HSE06 run on zinc tetracyanidoborate, neutral C vacancy (V_C) (site 1 of 2) in a sheet, periodic cell with 19 atoms (remark: doubtful) finished: ionization potential = 10.31 eV
r2SCAN+D4 run on distrontium silicate (001) (#70), 9.7-Å-thick slab finished: ionization potential = 5.97 eV
HSE06 run on Mg2AgGaS4 (I-42m), (100) surface, 8.5 Å film finished: ionization potential = 6.94 eV
PBEsol run on SrTe (P63/mmc), (11-20) surface, 11.5 Å film finished: ionization potential = 4.53 eV
HSE06 run on Cd3Zn2Te5 (I-4m2), (100) surface, 8.9 Å film finished: ionization potential = 5.73 eV
HSE06 run on Ba2Se3 (P-1), (010) surface, 4.9 Å film finished: ionization potential = 4.59 eV
PBEsol run on BaHfSe3 (Cmcm), (001) surface, 10.4 Å film finished: ionization potential = 4.78 eV
r2SCAN+D3(BJ) run on Hf2SnSSe5 (#8), two-dimensional crystal, 1 monolayer finished: ionization potential = 6.22 eV
PBEsol run on BiSbSeTe2, two-dimensional crystal finished: ionization potential = 5.14 eV
mTASK run on SnSSe (001) (#216), 10.6-Å-thick slab finished: ionization potential = 5.88 eV
LDA+U run on LiMnF4 (001) (#14), 13.1-Å-thick slab finished: ionization potential = 7.69 eV
HSE06 run on ZnInPS (11-20) (#160), 12.0-Å-thick slab finished: ionization potential = 5.97 eV
HSE06 run on VGaO3 (10-10) (#194), 10.9-Å-thick slab finished: ionization potential = 6.02 eV
HISS run on ordered In0.25Ga0.75As0.25Sb0.75 (11-20) (#160), 8.6-Å-thick slab (remark: doubtful: this k-mesh is coarse for a metal) finished: ionization potential = 5.23 eV
HSE06@PBE run on orthorhombic KCNS (010), 13.1-Å-thick slab finished: ionization potential = 6.65 eV
GAM run on CaFAt, Sb replacing Ca (Sb_Ca) in a sheet, site fraction 1/8 (remark: doubtful) finished: ionization potential = 4.50 eV
PBEsol run on rubidium bisulfide (010) (#11), 15.1-Å-thick slab finished: ionization potential = 4.72 eV
HSE06 run on Ga2BiSbO8 (Cmmm), (010) surface, 10.0 Å film finished: ionization potential = 8.84 eV
LDA run on bismuth orthoniobate (110) (#36), 7.6-Å-thick slab finished: ionization potential = 7.05 eV
r2SCAN run on Pb4CdS3Se2 (11-20) (#160), 8.3-Å-thick slab finished: ionization potential = 4.97 eV
r2SCAN run on LaO3 (001) (#63), 4.2-Å-thick slab finished: ionization potential = 4.90 eV
LDA run on TlCl2Br (#8), two-dimensional crystal, 1 monolayer (remark: doubtful) finished: ionization potential = 7.66 eV
PBEsol+D3 run on Ag2S3 (010) (#43), 12.3-Å-thick slab finished: ionization potential = 5.24 eV
HSE06 run on As2S2Se, Zn replacing As (Zn_As) (site 2 of 2) in a sheet, site fraction 1/8 finished: ionization potential = 6.20 eV
PBEsol run on HfSnO4, (001) film, about 10 Å thick (on the ordered crystal's own axes), with S for the outermost O finished: ionization potential = 6.71 eV
HSE06 run on MgCd2S3 (010) (#36), 10.6-Å-thick slab finished: ionization potential = 6.75 eV
HSE06 run on InGeGaTe3 (11-20) (#156), 4.2-Å-thick slab (remark: doubtful: this k-mesh is coarse for a metal) finished: ionization potential = 5.30 eV
PBEsol run on Cd2ZnSeTe2 (Cmc21), (010) surface, 7.6 Å film finished: ionization potential = 5.39 eV
r2SCAN run on calcium pyrovanadate (110) (#12), 16.7-Å-thick slab finished: ionization potential = 7.08 eV
PBEsol run on Ga2NP (110) (#26), 12.1-Å-thick slab finished: ionization potential = 5.32 eV
r2SCAN+D3(BJ) run on calcium nitride fluoride (001) (#227), 7.4-Å-thick slab finished: ionization potential = 2.94 eV
r2SCAN run on ordered CdS0.6Se0.4 (010) (#8), 8.4-Å-thick slab finished: ionization potential = 6.14 eV